Computed values

crystal & space group & system & functional & remark & result \\
\hline
Ta2Nb4As3P3 & Cm & - & rev-vdW-DF2 & - & density of electronic states g(E) within roughly 0.4 eV on either side of the Fermi level 0.260 states/eV per atom \\
PbSi4 & Imm2 & - & r2SCAN & - & density of electronic states g(E) within roughly 0.4 eV on either side of the Fermi level 0.079 states/eV per atom \\
ScFe6Ge4 & R-3m & - & r2SCAN & not the ground state & density of electronic states g(E) within roughly 0.4 eV on either side of the Fermi level 0.486 states/eV per atom; spin polarisation near the Fermi level -20.89 %; largest local magnetic moment (spin contribution) 2.773 Bohr magnetons \\
ScAuGa & P31m & point defect Li_Au (next to 6 Ga and 3 Sc), 1/9 substitution & OFR2 & - & density of electronic states g(E) within roughly 0.4 eV on either side of the Fermi level 0.388 states/eV per atom \\